First-principles data

Within PBE0-D3(BJ)/SMD//B3LYP-D4, Si–H bond cleavage in the silicon cluster model Si(SiH3)3-H by OH⁻ in aqueous solution (1 M etchant, 3 more waters treated explicitly, associative channel) (remark: this method missed its lab check) is found to have a relative Gibbs energy of the pre-reactive complex (25 °C, separated reactants as zero) of 35.2 kJ mol⁻¹, a ΔG_TS1 relative to the sum of the isolated reactants (Si–O bond making, T = 25 °C) of 57.1 kJ mol⁻¹, a Gibbs free energy of the intermediate (adduct) relative to the separated reactants at 25 °C of 41.3 kJ mol⁻¹, a Gibbs free energy of TS2 (Si–H bond cleavage with H transfer) relative to the separated reactants at 25 °C of 70.6 kJ mol⁻¹ and a G(product complex) − G(separated reactants) at 25 °C of -43.1 kJ mol⁻¹. Within ωB97M-V/SMD//B3LYP-D4, hydrolysis of the Si–O bond in Si(OH)3-OGa(OH)2(H2O) (gallium silicate cluster model) by water in aqueous solution (extra explicit H2O: 3, medium: pure water, mechanism: associative) (remark: this method missed its lab check; includes the metal's uptake of water; the metal may hold too few waters; forms with a further bridge, which can be much lower, were left out) is found to have a relative Gibbs energy of the pre-reactive complex (25 °C, separated reactants as zero) of -14.7 kJ mol⁻¹, a ΔG_TS1 relative to the sum of the isolated reactants (Si–O bond making, T = 25 °C) of 48.8 kJ mol⁻¹, a Gibbs free energy at 25 °C of adduct intermediate Int1 referenced to the infinitely separated reactants of 46.6 kJ mol⁻¹, a ΔG‡(TS2, H transfer) measured from the separated reactants at 25 °C of 62.8 kJ mol⁻¹, a Gibbs free energy of the second intermediate (adduct) relative to the separated reactants at 25 °C of 38.3 kJ mol⁻¹ and a TS3 free energy vs. free reactants (Si-O bond rupture, 25 °C) of 47.7 kJ mol⁻¹. the aqueous cleavage of the In-P bond of In(OH)2(H2O)-PH2 (a cluster model of InP) by HBr (3 further explicit waters, etchant at 1 mol/L, its parts already together, a path on which the metal first binds the new group) was studied in PBE0-D3(BJ)/SMD//B3LYP-D4 (remark: this method missed its lab check; includes the metal's uptake of water; the metal may hold too few waters), where its relative Gibbs energy of the pre-reactive complex (25 °C, separated reactants as zero) equals -51.1 kJ mol⁻¹, its ΔG_TS1 relative to the sum of the isolated reactants (In–Br bond making, T = 25 °C) equals -35.7 kJ mol⁻¹, its intermediate free energy referenced to the free reactants (bond not yet broken, entering group other than water bonded to the metal, 25 °C) equals -67.5 kJ mol⁻¹, its Gibbs energy of the second transition state relative to the separated reactants (In-O forms, In-P breaks and H transfer, 25 °C) equals 62.9 kJ/mol and its G(product complex) − G(separated reactants) at 25 °C equals -26.5 kJ mol⁻¹. Si–O scission (cluster: Si(OSiH3)2(CH3)-OSiH3, model for: low-k OSG, etchant: aq. H2F3⁻) (1 M etchant, 3 more waters treated explicitly, associative channel) was studied in PBE0-D3(BJ)/SMD//B3LYP-D4 (remark: this method missed its lab check), where its relative Gibbs energy of the pre-reactive complex (25 °C, separated reactants as zero) equals 34.7 kJ mol⁻¹, its ΔG_TS1 relative to the sum of the isolated reactants (Si–F bond making, T = 25 °C) equals 76.1 kJ mol⁻¹, its Gibbs free energy of the intermediate (adduct) relative to the separated reactants at 25 °C equals 67.4 kJ mol⁻¹ and its G(product complex) − G(separated reactants) at 25 °C equals 31.9 kJ mol⁻¹. Within DLPNO-CCSD(T)/CBS//B3LYP-D4 plus ωB97M-V/SMD solvation, the aqueous cleavage of the Si-Si bond of Si(SiH3)(NH2)(OH)-SiH3 (a cluster model of silicon with nitrogen) by water (extra explicit H2O: 3, medium: pure water, mechanism: associative) (remark: this method missed its lab check) is found to have a relative Gibbs energy of the pre-reactive complex (25 °C, separated reactants as zero) of 16.6 kJ mol⁻¹, a G_rel of the 1st TS (Si–O formation with 2-fold H transfer, 25 °C, separated reactants as reference) of 83.1 kJ mol⁻¹, a Gibbs free energy of the intermediate (adduct) relative to the separated reactants at 25 °C of 6.3 kJ mol⁻¹, a Gibbs energy ΔG of the second TS (silicon–silicon bond cleavage and hydrogen transfer) relative to the separate reactants at 25 °C of 58.8 kJ mol⁻¹ and a G(product complex) − G(separated reactants) at 25 °C of -101.9 kJ mol⁻¹. Si–N bond cleavage by aqueous HF2⁻ in the silicon nitride cluster model Si(NH2)2(OH)-NHSiH3 (1 M etchant, 3 more waters treated explicitly, associative channel) was studied in ωB97M-V/C-PCM//B3LYP-D4 (remark: this method missed its lab check), where its relative Gibbs energy of the pre-reactive complex (25 °C, separated reactants as zero) equals 23.3 kJ mol⁻¹, its ΔG_TS1 relative to the sum of the isolated reactants (Si–F bond making, T = 25 °C) equals 52.6 kJ mol⁻¹, its Gibbs free energy at 25 °C of adduct intermediate Int1 referenced to the infinitely separated reactants equals -19.8 kJ mol⁻¹, its Gibbs free energy of the second intermediate (adduct) relative to the separated reactants at 25 °C equals 56.9 kJ mol⁻¹, its relative free energy ΔG of the adduct INT3 at 25 °C with the separated reactants as reference equals 19.1 kJ mol⁻¹ and its G(product complex) − G(separated reactants) at 25 °C equals -35.0 kJ mol⁻¹. the aqueous cleavage of the Si-O bond of Si(OH)3-OH by HF with acetic acid (3 further explicit waters, etchant at 1 mol/L, its parts already together, associative path) was studied in ωB97M-V/C-PCM//B3LYP-D4 (remark: this method missed its lab check), where its relative Gibbs energy of the pre-reactive complex (25 °C, separated reactants as zero) equals 31.3 kJ mol⁻¹, its ΔG_TS1 relative to the sum of the isolated reactants (Si–F bond making, T = 25 °C) equals 54.8 kJ mol⁻¹, its Gibbs free energy at 25 °C of adduct intermediate Int1 referenced to the infinitely separated reactants equals 36.3 kJ mol⁻¹, its Gibbs free energy of the second intermediate (adduct) relative to the separated reactants at 25 °C equals 14.0 kJ mol⁻¹, its relative free energy ΔG of the adduct INT3 at 25 °C with the separated reactants as reference equals 13.9 kJ mol⁻¹ and its TS3 free energy vs. free reactants (Si-O bond rupture, 25 °C) equals 21.3 kJ mol⁻¹. Within ωB97M-V/SMD//B3LYP-D4, the aqueous cleavage of the Ge-H bond of GeH(GeH3)2-H (a cluster model of germanium) by water (helped by H3PO4) (3 more waters included explicitly, 1 mol dm⁻³ etchant, proceeds directly with no adduct) (remark: this method missed its lab check; a structure keeps a stray imaginary mode) is found to have a relative Gibbs energy of the pre-reactive complex (25 °C, separated reactants as zero) of 23.3 kJ mol⁻¹.